Simulation summary

According to r2SCAN+rVV10, NaBC (P63/mmc) has a ΔE<sub>f</sub> of -0.1 eV/atom.
According to r2SCANh, CdZnHfS<sub>4</sub> (Imma, no. 74) has a ΔE<sub>f</sub> of -1.2 eV/atom.
According to DFT (r2SCAN), Sc<sub>3</sub>ZnAl<sub>7</sub>Ge (P-1, no. 2) has a ΔE<sub>f</sub> of -0.5 eV/atom.
According to DFT (r2SCAN), BeW6O12 (R3) has a ΔE<sub>f</sub> of -2.1 eV/atom.
According to DFT (r2SCAN), KV4O10F (Cmc21) has a ΔE<sub>f</sub> of -2.5 eV/atom.
At the DFT (r2SCAN) level, BeAlAsTe (P63mc) shows a ΔE<sub>f</sub> of -0.5 eV/atom.
At the r2SCAN+rVV10 level, NaLiY<sub>3</sub>Te<sub>2</sub>Se<sub>3</sub> (R3m, no. 160) shows a ΔE<sub>f</sub> of -1.8 eV/atom.
At the DFT (r2SCAN) level, V<sub>2</sub>CH (R-3m, no. 166) shows a ΔE<sub>f</sub> of -0.5 eV/atom.
According to DFT (r2SCAN), Ag<sub>2</sub>HgSiTe<sub>4</sub> (Pc, no. 7) has a ΔE<sub>f</sub> of -0.1 eV/atom.
According to hybrid DFT (HSE06), Si<sub>2</sub>O(BO<sub>3</sub>)<sub>2</sub> (Cm, no. 8) has a ΔE<sub>f</sub> of -2.7 eV/atom.
At the DFT (r2SCAN) level, Y2Ir3Cu (P63/mmc) shows a ΔE<sub>f</sub> of -0.7 eV/atom.
At the r2SCAN+rVV10 level, SrPb<sub>4</sub>Te<sub>5</sub> (R-3m, no. 166) shows a ΔE<sub>f</sub> of -0.8 eV/atom.
According to r2SCAN+rVV10, Cd<sub>4</sub>BeSe<sub>5</sub> (I-4, no. 82) has a ΔE<sub>f</sub> of -0.8 eV/atom.
At the DFT (r2SCAN) level, CaV4O11 (C2/m) shows a ΔE<sub>f</sub> of -2.6 eV/atom.
At the DFT (r2SCAN) level, Ag<sub>2</sub>MgSnTe<sub>4</sub> (I-42m, no. 121) shows a ΔE<sub>f</sub> of -0.4 eV/atom.
At the DFT (r2SCAN) level, Ti<sub>5</sub>In<sub>3</sub> (P6<sub>3</sub>/mcm, no. 193) shows a ΔE<sub>f</sub> of -0.1 eV/atom.
At the DFT (r2SCAN) level, LiMgTa<sub>2</sub>HO<sub>4</sub> (P-6c2, no. 188) shows a ΔE<sub>f</sub> of -2.2 eV/atom.
According to HSE06+D3, WMo3S8 (P63/mmc) has a ΔE<sub>f</sub> of -0.9 eV/atom.
At the optB86b-vdW level, InSbSeS<sub>2</sub> (R-3m, no. 166) shows a ΔE<sub>f</sub> of -0.4 eV/atom.
At the r2SCAN+rVV10 level, DySi3O (No. 166) shows a ΔE<sub>f</sub> of -1.4 eV/atom.
According to DFT (r2SCAN), CaDyTiTaO4N2 (Pc) has a ΔE<sub>f</sub> of -2.8 eV/atom.
At the DFT (r2SCAN) level, TiCu<sub>3</sub>Si (P4/nmm, no. 129) shows a ΔE<sub>f</sub> of -0.3 eV/atom.
According to DFT (r2SCAN), Na<sub>2</sub>In<sub>2</sub>Sb<sub>7</sub>As (P2<sub>1</sub>/m, no. 11) has a ΔE<sub>f</sub> of -0.2 eV/atom.
According to DFT (r2SCAN), LiCaMgAlS<sub>4</sub> (Pc, no. 7) has a ΔE<sub>f</sub> of -1.7 eV/atom.